Simulation summary

AuCu, slab model of the (110) surface, about 10 Å thick, with Ti for the outermost Au / PBE / E_vac − EF 3.98 eV
Ru2PtNi (space group P4mm), (110) surface, 7.6 Å film / PBE / E_vac − EF 5.08 eV
phi-AgIn2, (1 0 1) face, 4.5 Å film / WC / E_vac − EF 3.94 eV
Rh2SiGe (space group Pmc21), (010) surface, 6.4 Å film / PBEsol / E_vac − EF 4.50 eV